Calculated properties

An O atom (bonded to 1 In, 1 Ga and 1 Zn; 3.18 Å from the defect) at an O vacancy (charge 0; the missing O was bonded to 2 Ga and 1 Zn; nearest metals Ga at 1.6 Å, Zn at 1.6 Å, Ga at 1.7 Å, Zn at 3.1 Å and In at 3.3 Å) in InGaZnO4 (amorphous) was studied in r²SCAN (remark: such values missed their lab check; a learned potential made the glass), where its ¹⁷O quadrupolar coupling constant C_Q equals 5.60 MHz and its asymmetry parameter η of the electric field gradient tensor equals 0.80.